{"compound": "trigonal Ge2Se2SnTe", "space_group": "P3m1, No. 156", "method": "MACE-MPA-0 (machine-learned potential)", "remark": "without LO-TO splitting", "highest zone-center phonon frequency [cm⁻¹]": 185}
{"compound": "Mo3CrN4", "space_group": "P-6m2", "method": "DFT-PBE", "remark": "doubtful; without LO-TO splitting", "highest zone-center phonon frequency [cm⁻¹]": 603}
{"compound": "FeCu4Al5", "space_group": "C2/m", "method": "EAM (force field)", "remark": "doubtful: it relaxed to a cell whose proportions differ from the given one's by over 8%; without LO-TO splitting", "highest zone-center phonon frequency [cm⁻¹]": 307}
{"compound": "CaHfIrZn", "space_group": "F-43m", "method": "PET-MAD-S 1.6 (machine-learned potential)", "remark": "without LO-TO splitting", "highest zone-center phonon frequency [cm⁻¹]": 256}
{"compound": "monoclinic As2Br2HfTi", "space_group": "Pm, No. 6", "method": "MACE-MPA-0+D3(BJ) (machine-learned potential)", "remark": "without LO-TO splitting", "highest zone-center phonon frequency [cm⁻¹]": 233}
{"compound": "monoclinic FeS2Se2Ti2", "space_group": "C2/m, No. 12", "method": "PET-OMat-S (machine-learned potential)", "remark": "without LO-TO splitting", "highest zone-center phonon frequency [cm⁻¹]": 342}
{"compound": "Ni2AsI", "space_group": "P-6m2", "method": "DFT (LDA)", "remark": "without LO-TO splitting", "highest zone-center phonon frequency [cm⁻¹]": 250}
{"compound": "HfWO4", "space_group": "P-1", "method": "PET-OMAD-S (machine-learned potential)", "remark": "without LO-TO splitting", "highest zone-center phonon frequency [cm⁻¹]": 730}
{"compound": "hexagonal Co2GeNiSi", "space_group": "P-6m2, No. 187", "method": "PET-OMat-S (machine-learned potential)", "remark": "without LO-TO splitting", "highest zone-center phonon frequency [cm⁻¹]": 457}
{"compound": "orthorhombic CoFe3NiPd", "space_group": "Amm2, No. 38", "method": "EAM (force field)", "remark": "without LO-TO splitting", "highest zone-center phonon frequency [cm⁻¹]": 269}
{"compound": "MnBi2Se2Te2", "space_group": "R-3m", "method": "MACE-MPA-0+D3(BJ) (machine-learned potential)", "remark": "without LO-TO splitting", "highest zone-center phonon frequency [cm⁻¹]": 177}
{"compound": "orthorhombic B4Co", "space_group": "Pnnm, No. 58", "method": "SevenNet-0 (machine-learned potential)", "remark": "without LO-TO splitting", "highest zone-center phonon frequency [cm⁻¹]": 916}
{"compound": "trigonal Ge2Si3Sn", "space_group": "P3m1, No. 156", "method": "PET-OMAD-S (machine-learned potential)", "remark": "without LO-TO splitting", "highest zone-center phonon frequency [cm⁻¹]": 453}
{"compound": "RhIrO4", "space_group": "Cmmm", "method": "SevenNet-0 (machine-learned potential)", "remark": "without LO-TO splitting", "highest zone-center phonon frequency [cm⁻¹]": 675}
{"compound": "tetragonal O4SiTi", "space_group": "I41md, No. 109", "method": "MACE-MPA-0 (machine-learned potential)", "remark": "without LO-TO splitting", "highest zone-center phonon frequency [cm⁻¹]": 859}
{"compound": "hexagonal C2WZr", "space_group": "P-6m2, No. 187", "method": "DFT-PBEsol", "remark": "without LO-TO splitting", "highest zone-center phonon frequency [cm⁻¹]": 700}